Simulation summary

a-InGaZnO4 (cooling rate 3 K/ps), O atom (neighbours Ga at 1.88 Å (which has 4 O), Ga at 2.00 Å (3 O), Zn at 2.08 Å (4 O), Zn at 2.30 Å (4 O); 2.47 Å from the defect) at an O vacancy (charge 0; the missing O was bonded to 2 Ga and 2 Zn; nearest metals Ga at 1.5 Å, Zn at 1.8 Å, Zn at 1.9 Å, Ga at 2.4 Å and Zn at 3.5 Å) | r2SCAN with half a core hole (remark: such values missed their lab check; a learned potential made the glass) | shift of the onset of the O K-edge absorption (relative to the same atom without the defect) -0.21 eV | shift of the centroid of the O K-edge absorption (relative to the same atom without the defect) -0.48 eV